Simulation summary

[r2SCAN] Ba2AgCuBi2 in No. 187: minimum optical phonon frequency ω_min at the Γ point (imaginary modes negative) = 44.69 cm-1